DFT results

[rSCAN] Al₂Ag₅Ca₂ (P4/mmm) (remark: doubtful: it includes the strain energy of another functional's geometry): formation energy = -0.21 eV/atom
[optPBE-vdW] ZrHf₃Sb₂As₂ (P-6m2) (remark: doubtful: it includes the strain energy of another functional's geometry): formation energy = -0.81 eV/atom
[r2SCAN] SrSn3Ti4O12 (Amm2): formation energy = -2.75 eV/atom
[PBEsol] Cd₁₁Mn₃ (C2/m): formation energy = 0.20 eV/atom